Simulation summary

crystal & symmetry & method & result \\
\hline
CaAg$_{6}$Sn$_{2}$ & P4/mmm & r²SCAN & color coordinate L* 82; CIELAB a* (+ red, − green) -3; b* 4; C*$_{ab}$ 5 \\
UIBr2 & Cmcm & r²SCAN+rVV10 & average volume of uranium atoms by Bader partitioning 22.2 Å3; average volume of iodine atoms by Bader partitioning 43.4 Å3; average volume of bromine atoms by Bader partitioning 31.9 Å3 \\
RbBiPo$_{2}$ & R-3m & r²SCAN+rVV10 shifted to the HSE06 gap & index of refraction at 589 nm for light polarized perpendicular to the c-axis 4.73; refractive index at 589 nm for light polarized along c 4.39 \\
YAg$_{3}$Zn$_{2}$ & P6$_{3}$/mmc & r²SCAN & imaginary part of the interband dielectric function at 3 eV 4.9; imaginary part of the interband dielectric function at 5 eV 5.7 \\